First-principles data

| compound | symmetry | theory | result |
|---|---|---|---|
| Suzuki-type Cl₈Li₆V | - | r2SCAN+U | nearest-neighbour V–Cl distance 2.49 Å; nearest-neighbour Li–Cl distance 2.57 Å |
| Ba₃Br₂Fe₂O₅ | I2₁3, no. 199 | r2SCAN+U | nearest-neighbour Fe–O distance 1.84 Å; nearest-neighbour Ba–O distance 2.65 Å; nearest-neighbour O–Br distance 3.16 Å |